Computed values

- rhombohedral Na2Hg2Te3 (R-3m, No. 166), temperature: 300: scattering in proportion to the density of states in r²SCAN with spin-orbit coupling thermopower of the undoped material at 300 K with DOS-proportional scattering -129 μV K⁻¹